Calculated properties

compound	space group	functional	index of refraction (n)	optical birefringence
K2Pb2O3	R32	r2SCAN, of the electrons alone, at long wavelengths	2.095	0.150